Simulation summary

When thoreaulite (SnTa2O6) is calculated with r²SCAN, the compression modulus is 125 GPa.
When K3Bi2V3O12 (C2/c) is calculated with r²SCAN, the heat of formation is -2.29 eV/atom.
We ran the Boltzmann equation for a metal (r2SCAN, scaled by Ziman's formula, with PBEsol's spin-orbit correction) on Ge2Te3 (P-3m1) (spin-orbit: if heavy) and found that its phonon-limited resistivity at 77 K from the Ziman formula (r2SCAN, including any spin-orbit correction) is 11.04 μΩ cm.
We ran Boltzmann equation in PET-MAD, on a structure that the potential relaxed and DFT didn't on CaYSbTe (P4/mmm) (temperature: 300) and found that its fractional contribution of the wave-like channel to κ_ph at T = 300 K from the BTE using a machine-learning potential (MLP) is 1.19 %, its relative contribution of four-phonon processes to the scattering of heat-carrying modes at 300 K, from the Boltzmann transport equation with a machine-learned potential is 13.2 %, its cutoff MFP giving half of the total lattice thermal conductivity at 300 K by the BTE with a machine-learned force field is 23.2 nm, its a-axis lattice thermal conductivity at 300 K (BTE, machine-learned potential) is 8.36 W/(m·K), its κ_lat along the b axis at 300 K from the phonon Boltzmann equation with a machine-learned potential is 8.36 W/(m·K) and its MLIP-based BTE lattice thermal conductivity along c at 300 K is 7.62 W/(m·K).
We ran r2SCAN with independent particles and G0W0's gap on Zr12O23 (P1) (gap: G0W0, wavelength: 230, thickness: 500) and found that its spread in the absorption edge across light polarizations is 0.12 eV, its abs. coeff. (230 nm) is 14.79 per μm, its theoretical maximum solar cell efficiency for a film 500 nm thick is 9.6 % and its IPA optical dielectric constant is 4.85.
We ran r²SCAN on Ti3Cu (Pm-3n) and found that its heat of formation is -0.05 eV/atom.
When the (0001) surface of Tc3H (R-3c) is calculated with r²SCAN, the surface energy σ is 2.34 J/m^2.
When Ge4NbWN8 (Pmma) is calculated with r2SCAN, for the best-conducting or the mean polarisation, the lowest plasmon energy for the most conductive or the average polarisation is 0.91 eV.
We ran r²SCAN on the (100) surface of In3SeS3 (I-43m) and found that its surface energy σ is 0.23 J/m^2.
When the (114) surface of Mn3Cu2As3 (I4/mmm) is calculated with r²SCAN, the surface energy σ is 0.81 J/m^2.
We ran r2SCAN+rVV10 on PdSiS3 (C2/m) and found that its density is 3.70 g cm⁻³, its energy above the convex hull of competing phases is 16 meV/atom and its crystal binding energy relative to isolated atoms is 4.32 eV/atom.
When the (10-13) surface of ZrTiB4 (P6/mmm) is calculated with r²SCAN, the work function φ is 4.08 eV.
We ran r²SCAN on Ba2Pb (Fm-3m) and found that its density is 5.24 g cm⁻³, its energy above the convex hull of competing phases is 53 meV/atom and its crystal binding energy relative to isolated atoms is 2.99 eV/atom.
When RhAsSe (Pca21) is calculated with r2SCAN+rVV10, the magnetic moment per atom is 0.00 μB/atom.
When the (110) surface plane of Ta8O (I4/mmm) is calculated with r²SCAN, the surface energy σ is 2.54 J/m^2.
We ran HSE06+D3 on AuAlTe2 (I-42d) (remark: without LO-TO splitting) and found that its highest Γ-point phonon frequency is 338 1/cm.
When Sr7Sn3O2 (Cmmm) is calculated with r²SCAN, the spectral bandwidth of optical hyperbolicity is 0.02 eV, the C* is 5, the L* is 67, the a* (CIE 1976 L*a*b*) is -2, the b* component in CIE L*a*b* color space is 5 and the plasma energy (minimum over polarisation directions) is 1.29 eV.
When CaYB3O7 (Cmm2) (temperature: 300) is calculated with Boltzmann equation in r2SCAN, the κ_l,avg (300 K, phonon BTE, r2SCAN) is 11.95 W/(m·K), the minimum over directions of the r2SCAN lattice thermal conductivity (LTC) at 300 K is 10.7 W/(m·K), the κ_ph anisotropy ratio (max/min, 300 K, r2SCAN-BTE) is 1.20, the average relative linewidth ⟨Γ/ω⟩ at 300 K from the r2SCAN phonon Boltzmann equation is 1.11 % and the wave-like tunneling fraction of the lattice thermal conductivity at 300 K from the Boltzmann transport equation with r2SCAN is 5.19 %.
We ran r²SCAN on Y2GaP (Cmcm) and found that its average volume per atom is 23.6 Å3/atom.
We ran r2SCAN+rVV10 on Ag2Au2SiSe4 (I222) and found that its magnetic moment per atom is 0.00 μB/atom.
When Sr6Sn2NF (Fm-3m) is calculated with r2SCAN+rVV10, the average volume per atom is 28.0 Å3/atom.
When the (102) surface plane of LaRhPdSn2 (P21/m) is calculated with r²SCAN, the work function φ is 4.06 eV.
When K2NiZn6 (P321) is calculated with r²SCAN, the magnetic moment per atom is 0.00 μB/atom.
When SrTa2V2O11 (Cc) is calculated with r²SCAN, the density is 5.12 g cm⁻³, the energy above the convex hull of competing phases is -5 meV/atom and the crystal binding energy relative to isolated atoms is 6.61 eV/atom.